{"formula": "Zn6AgTi", "sg": "P4/mmm, #123", "case": "substitutional lithium on the zinc site (Li_Zn) (next to 2 Ag, 2 Ti and 8 Zn), 1 of 24 replaced", "xc": "HSE06 hybrid DFT", "density of states within about 0.4 eV of the Fermi level [states/eV per atom]": 0.292}
{"formula": "Au3Mg2Ca3", "sg": "P63/mcm, #193", "xc": "r2SCAN meta-GGA", "density of states within about 0.4 eV of the Fermi level [states/eV per atom]": 0.517}
{"formula": "Sn2GaSb", "sg": "I-42d, #122", "xc": "r2SCAN meta-GGA", "density of states within about 0.4 eV of the Fermi level [states/eV per atom]": 0.063}
{"formula": "Y6CaSe8", "sg": "Fm-3m, #225", "case": "neutral calcium vacancy (V_Ca), 60-atom supercell", "xc": "MS0", "remark": "doubtful", "density of states within about 0.4 eV of the Fermi level [states/eV per atom]": 0.360}
{"formula": "WTi2VO8", "sg": "Cmmm", "case": "P substituting for O (next to 2 Ti and 1 V), 1 in 16", "xc": "vdW-DF-cx", "remark": "not the ground state", "density of states within about 0.4 eV of the Fermi level [states/eV per atom]": 0.428, "spin polarisation near the Fermi level [%]": 45.41, "net spin moment of the cell [μB]": 4.962, "largest spin moment on one atom [μB]": 2.217}
{"formula": "NbAgIn2", "sg": "P4/mmm", "case": "neutral In vacancy, 32-atom cell", "xc": "r2SCAN+D3(BJ)", "density of states within about 0.4 eV of the Fermi level [states/eV per atom]": 0.352}
{"formula": "CuAuSn", "sg": "I4/mmm", "xc": "HSE06 hybrid DFT", "density of states within about 0.4 eV of the Fermi level [states/eV per atom]": 0.244}
{"formula": "SnNbS2Se2", "sg": "P-3m1, #164", "case": "neutral interstitial sulfur (S_i), 24-atom supercell", "xc": "r2SCAN+D3(BJ)+SOC", "density of states within about 0.4 eV of the Fermi level [states/eV per atom]": 0.238}
{"formula": "LaYAgAl", "sg": "F-43m", "case": "neutral La vacancy, 32-atom cell", "xc": "GGA-PBEsol", "density of states within about 0.4 eV of the Fermi level [states/eV per atom]": 0.917}
{"formula": "Nb8AsP7", "sg": "Amm2, #38", "case": "substitutional lead on the phosphorus site (Pb_P) (site 4 of 5), 1 of 14 replaced", "xc": "MS1", "density of states within about 0.4 eV of the Fermi level [states/eV per atom]": 0.356}
{"formula": "TiGe2", "sg": "P6222", "xc": "DFT-LDA", "density of states within about 0.4 eV of the Fermi level [states/eV per atom]": 0.472}
{"formula": "NiVLaP2", "sg": "I-4m2, #119", "case": "neutral phosphorus vacancy (Vac_P), 25-atom supercell", "xc": "HSEsol", "density of states within about 0.4 eV of the Fermi level [states/eV per atom]": 0.298, "spin polarisation near the Fermi level [%]": 32.98, "net spin moment of the cell [μB]": 11.55, "largest spin moment on one atom [μB]": 2.216}
{"formula": "cubic perovskite SrFeO3", "sg": "Pm-3m", "case": "Ir substituting for Sr, 1 in 8", "xc": "r2SCAN-L", "density of states within about 0.4 eV of the Fermi level [states/eV per atom]": 0.369, "spin polarisation near the Fermi level [%]": -11.86, "net spin moment of the cell [μB]": 29.89, "largest spin moment on one atom [μB]": 3.358}
{"formula": "GaSc3O", "sg": "P63/mmc, #194", "case": "substitutional indium on the gallium site (In_Ga), 1 of 6 replaced", "xc": "DFT-LDA", "density of states within about 0.4 eV of the Fermi level [states/eV per atom]": 0.814}
{"formula": "Y6RuIn2", "sg": "P-62m", "case": "neutral In-on-Ru antisite, 54-atom cell", "xc": "GGA-PBEsol", "density of states within about 0.4 eV of the Fermi level [states/eV per atom]": 1.242}
{"formula": "Ir6Ti2B", "sg": "P4/mmm, #123", "case": "substitutional palladium on the iridium site (Pd_Ir) (13-fold site), 1 of 24 replaced", "xc": "HSE06 hybrid DFT", "density of states within about 0.4 eV of the Fermi level [states/eV per atom]": 0.285}